DFT results

TM predicts that Ga2C (space group P63/mmc) has a density of states within about 0.2 eV of the Fermi level of 0.083 states/eV per atom.

BEEF-vdW gives WReS3Te (space group P3m1) (+3.38% shear strain between [0001] and [1-100]) a density of states within about 0.2 eV of the Fermi level of 0.385 states/eV per atom, an energy relative to the unstrained cell of 0.354 meV/atom and a shear stress of 0.151 GPa.

optB88-vdW predicts that TiNbRu2 (space group Fm-3m) (remark: doubtful) has a density of states within about 0.2 eV of the Fermi level of 0.948 states/eV per atom.

GGA-PBEsol predicts that NbTiRuC (space group P-6m2) has a density of states within about 0.2 eV of the Fermi level of 0.582 states/eV per atom, a shear modulus (Hill average) of 87.29 GPa, a Young's modulus (Hill average) of 233.4 GPa, an elastic constant C11 of 399.9 GPa, an elastic constant C12 of 148.0 GPa and an elastic constant C13 of 154.7 GPa.

DFT-LDA predicts that In2Al2N3P (space group P3m1) has a density of states within about 0.2 eV of the Fermi level of 0.222 states/eV per atom.

LAK predicts that TaRuFeZn (space group F-43m) has a density of states within about 0.2 eV of the Fermi level of 0.947 states/eV per atom, a mean Fermi velocity of 2.741 10⁵ m/s, a spin polarisation near the Fermi level of -36.82 % and a largest spin moment on one atom of 2.575 μB.

optB88-vdW gives LuZr2N3 (space group P-3m1) a density of states within about 0.2 eV of the Fermi level of 0.269 states/eV per atom.

r²SCAN gives Sr2IrZnC (space group P4/mmm) a density of states within about 0.2 eV of the Fermi level of 0.466 states/eV per atom, a Drude plasma energy (mean over directions) of 4.453 eV, a Drude plasma energy (in the basal plane) of 3.324 eV, a Drude plasma energy (along c) of 6.114 eV, a resistivity times mean free path, ρλ (mean over directions) of 16.24 10⁻¹⁶ Ω m² and a resistivity times mean free path, ρλ (in the basal plane) of 24.85 10⁻¹⁶ Ω m².

PBEsol+SOC gives Ta2W2Al (space group I4/mmm) (fixed Ta2W2Cu cell) a density of states within about 0.2 eV of the Fermi level of 0.729 states/eV per atom.

optB86b-vdW predicts that LuNiGa (space group P-6m2) has a density of states within about 0.2 eV of the Fermi level of 0.707 states/eV per atom and a mean Fermi velocity of 4.562 10⁵ m/s.

r²SCAN predicts that SrPtZn (space group P4/nmm) has a density of states within about 0.2 eV of the Fermi level of 0.292 states/eV per atom, a Drude plasma energy (mean over directions) of 3.332 eV, a Drude plasma energy (in the basal plane) of 3.855 eV, a Drude plasma energy (along c) of 1.894 eV, a resistivity times mean free path, ρλ (mean over directions) of 30.83 10⁻¹⁶ Ω m² and a resistivity times mean free path, ρλ (in the basal plane) of 23.79 10⁻¹⁶ Ω m².

HSE predicts that B19 WIr (-0.75% equibiaxial strain in (100)) has a density of states within about 0.2 eV of the Fermi level of 0.482 states/eV per atom, a mean Fermi velocity of 6.573 10⁵ m/s, an energy relative to the unstrained cell of 3.813 meV/atom and a mean in-plane stress, positive in tension of -5.681 GPa.

r²SCAN gives Ta5Rh (space group P4/mmm) (+1% equibiaxial strain in (001)) a density of states within about 0.2 eV of the Fermi level of 0.787 states/eV per atom, an energy relative to the unstrained cell of 3.408 meV/atom and a mean in-plane stress, positive in tension of 3.144 GPa.

r²SCAN gives hcp Al (+1.6% axial strain along [0001] at fixed cross-section) a density of states within about 0.2 eV of the Fermi level of 0.388 states/eV per atom, a mean Fermi velocity of 15.42 10⁵ m/s and a uniaxial stress, positive in tension of 2.518 GPa.

mBEEF gives Ta3Mo2Co (space group P4/mmm) a density of states within about 0.2 eV of the Fermi level of 0.744 states/eV per atom.

DFT-LDA gives Al2Cu (space group Pmmm) a density of states within about 0.2 eV of the Fermi level of 0.302 states/eV per atom.

GGA-PBEsol predicts that TiAl4 (space group R-3m) has a density of states within about 0.2 eV of the Fermi level of 0.565 states/eV per atom, a Drude plasma energy (mean over directions) of 5.878 eV, a Drude plasma energy (in the basal plane) of 6.812 eV, a Drude plasma energy (along c) of 3.296 eV, a resistivity times mean free path, ρλ (mean over directions) of 10.09 10⁻¹⁶ Ω m² and a resistivity times mean free path, ρλ (in the basal plane) of 7.839 10⁻¹⁶ Ω m².

r2SCAN+rVV10 gives CoAl2 (space group Fm-3m) a density of states within about 0.2 eV of the Fermi level of 0.601 states/eV per atom and a mean Fermi velocity of 5.898 10⁵ m/s.

r2SCAN+rVV10 gives Zr2CuAl2 (space group P4/mbm) (fixed Zr2AuAl2 cell) a density of states within about 0.2 eV of the Fermi level of 0.432 states/eV per atom.

HSE predicts that Ba2Au (space group P-3m1) (+3% shear strain between [11-20] and [0001]) has a density of states within about 0.2 eV of the Fermi level of 0.695 states/eV per atom, a mean Fermi velocity of 4.905 10⁵ m/s, an energy relative to the unstrained cell of 0.608 meV/atom and a shear stress of 0.125 GPa.

vdW-DF3-opt1 predicts that HfRhPtSi (space group I-4m2) has a density of states within about 0.2 eV of the Fermi level of 0.620 states/eV per atom and a mean Fermi velocity of 3.484 10⁵ m/s.

DFT-LDA gives TaTi3Si4 (space group Pmm2) a density of states within about 0.2 eV of the Fermi level of 0.490 states/eV per atom.

vdW-DF2 predicts that NbVW (space group Imma) has a density of states within about 0.2 eV of the Fermi level of 0.529 states/eV per atom.

GGA-PBEsol predicts that MoNi2 (space group Fd-3m) has a density of states within about 0.2 eV of the Fermi level of 1.326 states/eV per atom, a shear modulus (Hill average) of 130.4 GPa, a Young's modulus (Hill average) of 337.0 GPa, an elastic constant C11 of 437.4 GPa, an elastic constant C12 of 187.1 GPa and an elastic constant C44 of 134.0 GPa.

GGA-PBEsol gives HfNb5 (space group Cmmm) a density of states within about 0.2 eV of the Fermi level of 1.536 states/eV per atom, a shear modulus (Hill average) of 32.16 GPa, a Young's modulus (Hill average) of 90.59 GPa, a Poisson's ratio (Hill average) of 0.408, a longitudinal speed of sound in a polycrystal of 4.590 km/s and a transverse speed of sound in a polycrystal of 1.807 km/s.

HSE gives Sr2ZnCd3Pb2Si2 (space group C2) a density of states within about 0.2 eV of the Fermi level of 0.353 states/eV per atom.

HSE12 gives LaCoAl4Ge2 (space group R-3m) a density of states within about 0.2 eV of the Fermi level of 0.253 states/eV per atom.

LDA+SOC predicts that L21 ScCu2In has a density of states within about 0.2 eV of the Fermi level of 0.350 states/eV per atom and a mean Fermi velocity of 6.079 10⁵ m/s.

r²SCAN predicts that Fe3MnB2 (space group Fmm2) has a density of states within about 0.2 eV of the Fermi level of 0.511 states/eV per atom, a spin polarisation near the Fermi level of -22.59 % and a largest spin moment on one atom of 2.724 μB.

r²SCAN predicts that ordered In0.5Ga0.5 (space group P-6m2) has a density of states within about 0.2 eV of the Fermi level of 0.427 states/eV per atom and a mean Fermi velocity of 14.52 10⁵ m/s.

DFT-LDA predicts that LaCuGa2Al (space group I-4m2) has a density of states within about 0.2 eV of the Fermi level of 0.262 states/eV per atom.

GGA-PBEsol predicts that PtCuAl (space group Ama2) has a density of states within about 0.2 eV of the Fermi level of 0.342 states/eV per atom, a shear modulus (Hill average) of 44.69 GPa, a Young's modulus (Hill average) of 124.1 GPa, a Drude plasma energy (mean over directions) of 6.892 eV, a resistivity times mean free path, ρλ (mean over directions) of 8.828 10⁻¹⁶ Ω m² and a Poisson's ratio (Hill average) of 0.389.